First-principles data

1. Cu2WP2Cl2, Nb substituting for W in a sheet, 1 in 4: DFT (PBEsol) ΔE_sub -1.11 eV
2. (110) zinc-blende InP surface, film thickness 12.5 Å: DFT-LDA (remark: doubtful: it includes the strain energy of another functional's geometry) surface energy per unit area 0.82 J/m^2; vs experiment: surface energy 0.86 J/m² (single crystal, (110) face, indentation bend fracture)